DFT results

one-shot HSE06 on r²SCAN+rVV10 orbitals and geometries gives anatase TiO2 (101) (bulk I41/amd, free-standing slab, 6 cation layers) ((2×1) surface supercell, unpassivated, 1 Zn_Ti + 1 V_O per 39 Å², dopants in the central layers) (remark: not checked against measurements) a solution energy (taking up wurtzite ZnO and giving off rutile TiO2) of 1.763 eV per Zn.